Simulation summary

ZrRh2Ga [I4/mmm] by HSE06 => Debye temperature derived from elastic moduli 382.7 K
Ca2MgO3 [P-3m1] by PBEsol => Debye temperature derived from elastic moduli 692.0 K